formula & space group & system & theory & calculated energy gap [eV] & experiment \\
\hline
InGa$_{3}$BNP$_{4}$ & Cm & - & HISS & 1.17 & - \\
Ga$_{2}$Al$_{2}$Te$_{3}$Se$_{3}$ & Cm & - & vdW-DF3-opt2 & 0.95 & - \\
Cs$_{2}$OsO$_{2}$F$_{4}$ & C2/m & +2.4% uniaxial strain along [001], other dimensions held & DD-r2SCANH & 5.69 & - \\
Cs$_{2}$Rb$_{2}$TlBr$_{5}$ & C2 & - & DFT-LDA & 3.60 & - \\
GeSi3C4 & P-4m2 & +3% uniaxial strain along [001], other dimensions held & GGA-PBEsol & 1.16 & - \\
Li$_{2}$SrSnTe$_{2}$Se$_{2}$ & Fmm2 & - & N12-SX & 1.75 & - \\
W$_{4}$TiC$_{5}$ & Amm2 & - & PBEsol+DMFT & 0.00 & - \\
TaNbGe$_{3}$As & Cm & - & GGA-PBEsol & 0.00 & - \\
Ni$_{2}$CuAl$_{5}$ & Pm & - & HSE & 0.00 & - \\
LiKSO$_{4}$ & I$\bar{4}$ & - & HSE & 7.15 & - \\
CSi$_{11}$ & P$\bar{4}$m2 & - & GGA-PBEsol & 0.00 & - \\
Nd$_{2}$AuZnSi$_{2}$ & P$\bar{6}$m2 & - & HSE & 0.00 & - \\
La4Al3GaO12 & P-1 & - & r²SCAN & 4.46 & - \\
CsMgBr3 & P63/mmc & - & HSE & 5.25 & - \\
yavapaiite-type BaZrP$_{2}$O$_{8}$ & - & - & HSE & 6.13 & - \\
ZnLaScCd & F-43m & - & r²SCAN & 0.00 & - \\
NaIn2GaBr4 & P2/m & - & evGW0@PBEsol & 2.14 & - \\
ZnPbAs$_{2}$ & R3m & on the lattice of ZnSnAs2 & r²SCAN & 0.00 & - \\
Al$_{2}$B$_{2}$PAs$_{3}$ & Cm & - & PBEsol+D3 & 0.51 & - \\
WTi$_{5}$N$_{3}$ & P3m1 & - & HSE & 0.00 & - \\
V2WGe2Si4 & C222 & - & BEEF-vdW & 0.00 & - \\
Sr$_{3}$ZnIn$_{2}$ & P4/mmm & - & HSE & 0.00 & - \\
Na$_{2}$PtSe$_{2}$ & Cmc2$_{1}$ & - & r²SCAN & 1.15 & - \\
MgCd$_{3}$S$_{3}$Se & P3m1 & at 4 GPa & HSE03 & 1.94 & - \\
AuCu & Pm$\bar{3}$m & - & HISS & 0.00 & - \\
Zn2STe & P-4m2 & -1.6% uniaxial strain along [001] & DD-PBE0 & 1.81 & unstrained ZnS0.5Te0.5 (alloy): band gap = 2.36 eV \\
Ru$_{2}$HfSi & P4/mmm & - & HSE & 0.00 & - \\
Nb$_{4}$InC$_{2}$Se & P$\bar{6}$m2 & - & r²SCAN & 0.00 & - \\
zinc-blende beryllium selenide & - & +2.25% shear strain between [001] and [110] & r²SCAN & 3.03 & unstrained BeSe (F-43m): band gap = 4.0 eV \\
InAl$_{2}$NAs$_{2}$ & P3m1 & +3% biaxial strain in the (0001) plane, other dimensions held & SCAN0 & 0.90 & - \\
MgCd$_{5}$S$_{6}$ & R3 & - & OFR2 & 1.61 & - \\
MgSc$_{2}$SnO$_{6}$ & R3 & at 12 GPa & DD-r2SCANH & 7.24 & - \\